crystal & space group & case & measured & theory & remark & result \\
\hline
GaAlAsSb & P3m1 & (11$\bar{2}$0) facet, d$_{slab}$ = 8.5 Å & - & GGA-PBE & - & CBM depth below vacuum 3.93 eV \\
cubic GaP & - & selenium substitutional on phosphorus (Se$_\text{P}$), 1-in-16 replacement & undoped GaP (zinc blende, F-43m): band gap 2.26 eV (indirect) & GGA-PBE & - & theoretical largest energy gap near the Fermi level 1.482 eV; theoretical HOMO-LUMO gap 0.000 eV \\
Zr$_{3}$PtS$_{4}$Te$_{4}$ & Pm & neutral platinum-on-zirconium antisite (Pt$_\text{Zr}$) (site 1 of 3), 24-atom supercell & - & r2SCAN+rVV10 & - & D(E) averaged from about 0.4 eV below to about 0.4 eV above E$_{F}$ 0.174 states/eV per atom \\
FeNi & R-3m & (11-20) surface, 7.6 Å film & - & EAM (force field) & - & surface energy 1.85 J m-2 \\
Fe5Co3 & Im-3m & neutral Fe vacancy (next to 8 Fe), 32-atom cell & - & GGA-PBEsol & - & mean outward displacement of first-shell atoms from the defect site -0.070 Å; greatest distance moved by any host atom 0.070 Å \\
AlBN$_{2}$ & Cm & (010) facet, d$_{slab}$ = 5.4 Å & - & GGA-PBEsol & - & surface energy 1.64 J m-2 \\
InGaZnO4 & R3m & (11-20) surface, 4.9 Å film & - & DFT-LDA & - & IP 6.06 eV \\
MnCoB$_{4}$ & Pmm2 & - & - & DFT-LDA & doubtful: it includes the strain energy of another functional's geometry & formation energy per atom -0.31 eV per atom \\
HfNbC$_{2}$ & P4/mmm & tantalum substitutional on hafnium (Ta$_\text{Hf}$), 1-in-8 replacement & - & PET-MAD-S 1.6 (machine-learned potential) & - & substitution energy E$_{sub}$ 0.64 eV \\
PbSnSeTe & R3m & (11-20) surface, 6.7 Å film & - & HSE06@PBE & - & theoretical band gap 0.83 eV \\
Ru$_{7}$Ir$_{3}$ & P3m1 & manganese substitutional on ruthenium (Mn$_\text{Ru}$) (site 6 of 7), Mn doping level: 14.3% & - & GGA-PBEsol & - & D(E) averaged from about 0.4 eV below to about 0.4 eV above E$_{F}$ 0.887 states/eV per atom \\
CoNiAl$_{2}$ & P4/mmm & - & - & WC & - & net magnetic moment μ 0.13 μ_B/atom \\
ordered Si$_{0.5}$Ge$_{0.25}$Sn$_{0.25}$ & Cm & - & - & GGA-PBEsol & - & D(E) averaged from about 0.4 eV below to about 0.4 eV above E$_{F}$ 0.119 states/eV per atom \\
theta-Al$_{2}$O$_{3}$ & - & (100) facet, d$_{slab}$ = 17.4 Å & - & GGA-PBE & - & IP 6.83 eV \\
C49 TiSi$_{2}$ & Cmcm & (001) facet, d$_{slab}$ = 8.9 Å & - & GGA-PBEsol & - & surface energy 1.85 J m-2 \\
ordered Mg$_{0.5}$Cd$_{0.5}$S & P3m1 & (11$\bar{2}$0) facet, d$_{slab}$ = 10.2 Å & - & r2SCAN meta-GGA & - & mean nearest-neighbour (NN) spacing 2.435 Å; slab thickness between the outermost nuclei 8.596 Å; minimum nearest-neighbour distance 2.367 Å \\